ordered In0.5Ga0.5Se0.5Te0.5, Vac_Te^{0} center in a sheet, 36-atom cell, μ_i = μ_i(pure element) by PET-OMat-S (machine-learned potential) => formation energy 1.08 eV
BiGaO3 (R3c, no. 161), Vac_O^{0} center, 30-atom cell, μ_i = μ_i(pure element) by r2SCAN+D3(BJ) => formation energy 4.56 eV